Simulation summary

Q: What does HSE06 give for a C dangling bond (backed by three C, a C on a Si site of the top layer) with As in place of the C near the interface of SiO2 on the polar faces of 4H-SiC (model 4) (at a depth of 1.1 Å in 4H-SiC, measured from interface 1 between its Si face (0001) and SiO2) (remark: one site in one model)?
A: The total spin magnetic moment (q = 0) is 0.00 μ_B, the d(As–C), shortest bond of the As atom, q = 0 is 2.008 Å and the IAO-based partial atomic charge on As at total charge 0 is 0.61 e.

Task: estimate the HSE06 result for W on Hf's site near the interface of monoclinic HfO2(001) on amorphous SiO2 (1.1 Å from interface 2 on the m-HfO2 side, 7-fold O-coordinated site) (remark: one site in one model).
Answer: total spin magnetic moment (q = -2) 2 μ_B, d(W–O), shortest bond of the W atom, q = -2 1.871 Å, IAO-based partial atomic charge on W at total charge -2 1.38 e and largest local magnetic moment by Hirshfeld analysis, on W, charge state -2 1.50 μ_B